First-principles data

Calculations on the (110) face of tetragonal W5Mo [P4/mmm] (6.7 Å thick film) with HSE06 yield an electron work function of 4.9 eV.

Calculations on the (010) surface of SrCa3Zn [Cm] (6.2 Å film) with HSE06 yield an electron work function of 2.8 eV.

Calculations on the (100) surface of Sr2As [I4/mmm] (11.9 Å film) with HSE06 yield an electron work function of 2.6 eV.

With LDA, we obtain for the (100) surface of GaBi2 [I4/mmm] (9.3 Å film) an electron work function of 4.4 eV.

Calculations on the (11-20) face of rhombohedral Ni2CuAl4 [R-3m] (4.1 Å thick film) with optB88-vdW yield an electron work function of 4.5 eV.

Calculations on the (0001) face of hexagonal Sn [P63/mmc] (22.7 Å thick hydrogen-passivated film) with r2SCAN+D3(BJ) (remark: doubtful) yield an electron work function of 4.5 eV.

Calculations on the (001) surface of Ca6Zn5Sn [Immm] (7.7 Å film) with HSE06 yield an electron work function of 3.1 eV.

With HSE06, we obtain for the (010) face of monoclinic YZrSe3 [P21/m] (5.7 Å thick film) an electron work function of 4.3 eV.

Calculations on the (001) face of monoclinic CaZn3Ge2 [C2/m] (13.5 Å thick film) with r2SCAN+SOC yield an electron work function of 3.0 eV.

Calculations on the (001) face of tetragonal V4W3 [I4/mmm] (10.6 Å thick film) with PBEsol yield an electron work function of 4.3 eV.

Calculations on the (11-20) face of hexagonal HfAuAl [P63/mmc] (4.4 Å thick film) with SCAN+rVV10 yield an electron work function of 4.7 eV.

Calculations on the (001) face of orthorhombic LaSn [Cmcm] (8.8 Å thick film) with r2SCAN+SOC yield an electron work function of 3.0 eV.

With MS-B86bl, we obtain for the (001) surface of NbCuTe2 [P21/m] (13.8 Å film) an electron work function of 4.0 eV.

With r2SCAN+SOC, we obtain for the (100) face of monoclinic W2NiP3 [C2/m] (12.1 Å thick film) an electron work function of 4.7 eV.

With HSE06, we obtain for the (110) surface of Ti4AgZn [P4/mmm] (4.2 Å film) an electron work function of 4.1 eV.

With TASK, we obtain for the (110) face of tetragonal Ta2AuAl [P4mm] (10.1 Å thick film) an electron work function of 4.2 eV.